DFT results

formula; symmetry; method; bulk modulus B0 [GPa]
Mg4W2O9; No. 15; r²SCAN+U; 158
BaRhPd2In4; No. 166; r2SCAN; 66
Hf2Ni; No. 140; r2SCAN; 139
CuSiF6·4H2O; No. 14; r²SCAN+rVV10; 34
Ti3Al5; No. 47; r2SCAN; 118
BaCaBi; I4/mmm; r²SCAN+rVV10; 30
TbNiC2; No. 38; r2SCAN; 169
Ba3Pd2Zn4; No. 12; r2SCAN; 39
Zr4AuGa; No. 124; r2SCAN; 119
Rh3PdGa2; No. 26; r2SCAN; 210
Mg3RuGa2; No. 71; r2SCAN; 77
C5H6O4Zn; No. 13; r²SCAN+rVV10; 20
Mg4PtCu2; No. 166; r2SCAN; 71
ScVP; Pnma; r2SCAN; 137
Mg4NiGa3; No. 25; r2SCAN; 61
Cs2HAsO4·2H2O; P21/c; r2SCAN; 26
Pd8Cu2Sn; No. 12; r2SCAN; 174
LaPdTe; No. 187; r²SCAN+rVV10; 87
Fe4ZnAl5; No. 47; r2SCAN; 127
NiPtTeO6; No. 102; r²SCAN+U; 213
Mg2Pd2Al3; C2/m; r2SCAN; 93
EuRu2Ge2; I4/mmm; r2SCAN; 107
PbU2S5; No. 14; r2SCAN; 52
BaEu2CoO5; No. 71; r²SCAN+U; 131